Simulation summary

With HSE06, we obtain for a vacancy on the Ga site near the interface of HfO$_2$ and GaAs (110) (d = 7.1 Å from interface 2 into GaAs, bottom (110) face of GaAs facing HfO$_2$, 4-fold As coordination) (remark: one site in one model; one charge is only metastable; the defect moves or rebonds away from this site; this method missed its lab check; includes rebonding) a vertical level above valence band of GaAs (charge +2 to +1) of 0.64 eV, a relaxation energy after the vertical transition (charge +2 to +1) of 0.89 eV and a mass-weighted displacement ΔQ between the charge states (+2/+1) of 29.7 amu^½ Å. Calculations on an As vacancy near the heterointerface of In$_{0.5}$Ga$_{0.5}$P grown pseudomorphically on GaAs(001) (distance from interface 1 into GaAs = 2.1 Å, 4 bonds to Ga) with HSE06 (remark: one site in one model; a metastable level; this method missed its lab check) yield a vertical level above valence band of GaAs (charge +1 to 0) of 1.22 eV, a relaxation energy after the vertical transition (charge +1 to 0) of 0.46 eV, a vertical level above valence band of GaAs (charge 0 to +1) of 0.37 eV, a relaxation energy after the vertical transition (charge 0 to +1) of 0.40 eV and a mass-weighted displacement ΔQ between the charge states (+1/0) of 5.7 amu^½ Å. With HSE06, we obtain for a Ga vacancy near the interface of Al2O3 on Ga-terminated GaAs(001) (0.1 Å into the GaAs from interface 1, the upper cation-terminated (001) face of GaAs against Al2O3, at a site bonded to 2 As + 3 O) (remark: one site in one model; a metastable level; includes a wider rearrangement of the stack; not converged with the cell's size; this method missed its lab check) a vertical level above valence band of GaAs (charge -2 to -3) of 0.82 eV, a relaxation energy after the vertical transition (charge -2 to -3) of 0.26 eV, a vertical level above valence band of GaAs (charge -3 to -2) of 0.37 eV, a relaxation energy after the vertical transition (charge -3 to -2) of 0.19 eV and a mass-weighted displacement ΔQ between the charge states (-2/-3) of 3.3 amu^½ Å.